DFT results

r2SCAN meta-GGA predicts that tetragonal TaZnAl (P4₁22, No. 91) has a density of 10.13 g/cm³, an energy above competing phases of 10 meV/atom, a cohesive energy of 4.67 eV/atom and a states at Fermi level of 0.09 per eV per atom.
DFT (PBE) gives orthorhombic ZrTi₂Nb (Pmmn, No. 59) a bulk modulus of 111 GPa.
r2SCAN meta-GGA gives Li4Hf4Os3 (I4/mmm) an energy of formation of -0.3 eV per atom.
r²SCAN+U predicts that trigonal MnSi₂B₂O₈ (P321, No. 150) has a net moment of 0.0 μB per atom.
r²SCAN+rVV10 predicts that tetragonal La₄Cu₂O₄Se₃ (I4/mmm, No. 139) has an energy of formation of -2.7 eV per atom.
r2SCAN meta-GGA gives monoclinic SrCa₃B₁₆O₂₈ (Pm, No. 6) an energy above competing phases of 5 meV/atom.
r2SCAN meta-GGA predicts that RaN6 (P-1) has a density of 4.59 g/cm³, a cohesive energy of 4.49 eV/atom and a states at Fermi level of 0.429 per eV per atom.
r²SCAN+rVV10 predicts that CsNdTe2 (R-3m) has a density of 5.35 g/cm³ and an energy above competing phases of -100 meV/atom.